Computed values

With ωB97X-D3(BJ), we obtain for the reaction Ti(CH3)Cl3(g) + Si2Cl6(g) → Ti(SiCl3)(CH3)Cl2(g) + SiCl4(g) a S(products) − S(reactants) at 298 K and 1 bar of 11.8 J/(mol K) and a zero-point vibrational energy contribution to the heat of reaction of -3.1 kJ mol⁻¹.
With DFT (r2SCAN), we obtain for an O atom (bonded to 1 Ga and 3 Zn; 3.27 Å from the defect) at an O vacancy holding one H (charge -1; as H on metal; the missing O was bonded to 1 Ga and 2 Zn; nearest metals Ga at 1.6 Å, Zn at 1.7 Å, Zn at 2.3 Å, Zn at 3.1 Å and Zn at 3.2 Å) in a-In–Ga–Zn–O with cation ratio In:Ga:Zn = 1:1:4 (remark: not checked against measurements; a learned potential made the glass; metals trap two of the electrons, and in HSE06 such forms are almost never as stable as charge +1; without the cell's charged background, about 0.2 eV higher per unit of positive charge; with the core hole its sign may differ) an initial-state ΔBE(O 1s) vs. the O mean in the defect-free film of 0.29 eV and an initial-state O 1s core-level shift (CLS) from the same atom's binding energy in the pristine structure of 0.21 eV.
Calculations on the bond-breaking step Ir(CH2CHCH2)(CO)3* → Ir(CH2CCH2)(CO)3* + hydrogen adatom on iridium (211) with a preadsorbed NH density of 7.7 nm⁻² (surface cell area 1.82 nm²) with harmonic transition-state theory on r2SCAN+rVV10//rev-vdW-DF2 (remark: the same calculation in rev-vdW-DF2 missed its lab check on clean surfaces' barriers; the barrier may be far too high, as the path may not begin at the reactant's lowest pose; may be too fast, as any rise to the separated fragments isn't counted) yield a log10 γ (reaction probability per gas-phase collision with the surface, no blocking by the layer, 300 °C) of 0.0.
With harmonic transition-state theory on r2SCAN+rVV10//rev-vdW-DF2, we obtain for the reaction CuI* + Zn* → ZnI* + Cu* on Cu(111) (remark: the same calculation in rev-vdW-DF2 missed its lab check on barriers; an adsorbate has partly split; no saddle, and the path may rise further) a log10 of the reverse rate constant in s⁻¹ at 300 °C, per site at unit coverages of 12.3.
Calculations on an O vacancy near the SiO2/Al0.25Ga0.75N interface, polar faces of Al0.25Ga0.75N (1.4 Å into the amorphous SiO2 from interface 1, the metal face, (0001), of Al0.25Ga0.75N against SiO2, at a site bonded to 1 Ga + 2 Si, Fermi level at the VBM of Al0.25Ga0.75N, against O2 molecules) with hybrid DFT (HSE06) (remark: one site in one model; includes a wider rearrangement of the stack; not converged with the cell's size; not checked against measurements) yield a formation energy of the defect with charge q = +2 of -0.77 eV and a formation energy of the defect with charge q = 0 of 4.87 eV.
Calculations on yttrium and hydrogen co-doped monoclinic HfO2 (P21/c) with cation-site and anion-site dopant fractions of 3.12% and 1.56% respectively (fully relaxed, single Hf31YO63H SQS) with r2SCAN+rVV10 yield a mean static relative permittivity at constant strain of 17.1, a minimum principal value of the static relative permittivity tensor at fixed strain of 14.1, an intermediate principal static dielectric constant (strain-clamped) of 17.8 and an ε_max^S (static, largest principal value) of 19.3.
With r2SCAN+rVV10 on rev-vdW-DF2 geometries, we obtain for an ordered monolayer of the carboxylic acid C12H25NO2 (R-COOH → RCOO* + ½ H2, R = 11-aminoundecyl) on clean gold (111) surface (areal density 3.92 nm⁻², 2-molecule supercell) (remark: not checked against measurements; without the herringbone reconstruction) an energy change per molecule on reaction of the gas with the uncoated surface (negative if energy is released) of -0.83 eV and a bare-substrate work function of 5.30 eV.
Calculations on the gas-phase dissociative ionization e⁻ + TiCl3(hfac) → TiCl2(hfac) + Cl⁺ + 2 e⁻ (hfac: hexafluoroacetylacetonato) with ωB97M-V//ωB97X-D3(BJ) (remark: not checked against measurements) yield a 0 K thermochemical limit for the reaction of 15.84 eV.
With binary-encounter-Bethe (BEB) theory on G0W0 levels//ωB97X-D3(BJ), we obtain for gaseous B2Cl4 (name: diboron tetrachloride) (remark: this method missed its lab check) a peak electron-impact total ionization cross section (TICS) of 16.6 Å².
With hybrid DFT (HSE06), we obtain for a Lu–C defect pair (Lu_Hf–C_O) in baddeleyite-type HfO2 (charge +2, spin 1/2, on the O site with 3 Hf at a mean 2.08 Å, about C1 symmetry, nucleus: O with 1 C at 1.41 Å and 3 Hf at 2.22 to 2.53 Å, 1.41 Å from the atom with the most spin) an oxygen-17 hyperfine interaction tensor eigenvalue closest to zero of 3.50 MHz, a ¹⁷O principal hyperfine coupling constant (middle by magnitude) of 6.31 MHz, a ¹⁷O principal hyperfine coupling constant (largest in magnitude) of -38.0 MHz and a core correction A1c to the ¹⁷O Fermi-contact hyperfine coupling of 10.3 MHz.
With HSE06-D3(BJ)//r2SCAN+rVV10, we obtain for the reaction O-SiH3* + MeOH → O-SiH2(OMe)* + H2 (co-reactant's ligand exchange; following O-H* + SiH3(NiPr2) → O-SiH3* + HNiPr2; the grafted Si is bonded to one O of the surface) on (101) face of α-cristobalite (SiO2) bearing 4.9 single silanols (≡Si–OH) per square nanometre (1.63 nm² supercell) (remark: r2SCAN+rVV10 missed its lab check on barriers; a higher saddle may lie on the way) a ΔE‡ relative to the adsorbed reactants of 1.45 eV, an energy of the activated complex with the isolated reactants taken as zero of 0.70 eV and an E(TS) − E(adsorbed products) of 1.95 eV.
Calculations on an ordered alloy with Si substituting for 1 of 8 As atoms in GaAs in F-43m, No. 216 (neutral Ga8As7Si supercell, space group F-43m, (111)[11-2] shear, all other stress components relaxed) with DFT (r2SCAN) yield a strain perpendicular to the slip plane at a shear strain of 42% of -1.6 %.
Calculations on an Ir interstitial (Ir_i) in 4H-SiC (4H polytype, charge +2, spin 1/2, about Cs symmetry, nucleus: Si with 4 C at 1.76 to 2.04 Å and 1 Ir at 2.18 Å, 2.18 Å from the atom with the most spin) with DD-PBE0 on HSE06 geometries (remark: this charge is never the stable one; sensitive to the k-mesh; the isotropic part lacks core polarization) yield a Si-29 contact hyperfine constant of -5.35 MHz and an anisotropic ²⁹Si hyperfine constant b (A∥ = a + 2b) of -6.83 MHz.
Calculations on an O vacancy in amorphous In-Ga-Zn oxide (In:Ga:Zn = 5:1:6) (162-atom sample no. 3) with DD-PBE0 + transition-state theory with r2SCAN prefactors (remark: a learned potential made the glass; not checked against measurements; corrected for the glass's own relaxation) yield a log10 of the pre-exponential factor of the diffusion coefficient in cm²/s, q = +2, from 100 to 400 °C of -2.4.
With PBEsol ΔSCF on HSE06 geometries, we obtain for an O atom (bonded to 1 Al at 1.82 Å and 2 Zr at 2.09 to 2.11 Å; 0.2 Å from the defect's centre; at the interface) at an O vacancy (charge +1; spin moment 1 μB; 0.1 Å into the amorphous Al2O3 from the interface) in a stack of amorphous ZrO2 on an amorphous Al2O3 substrate (remark: atoms' shifts narrowly missed their lab check; one small model of the interface; atoms move off their sites; the defect has rebonded away from its first site) an initial-state term of the O 1s XPS chemical shift, measured from the mean peak position within the amorphous ZrO2 layer of the model without the defect of 0.43 eV and an O 1s CLS, screening part (ref. mean line inside defect-free a-ZrO2) of 0.28 eV.
With PBE0-D3(BJ)/SMD//B3LYP-D4 with no outer waters and a literature proton hydration energy, we obtain for the dissociation of [Ru(NO3)2(H2O)4]⁺ into [Ru(NO3)2(OH)(H2O)3] and H⁺ in aqueous solution (ligand, in any protonation state: nitrate) (remark: the same calculation in ωB97M-V/SMD missed its lab check; the method's mean absolute error on like measurements is 4.1 log units) an acid ionization constant (pK_a) at 25 °C of -1.1.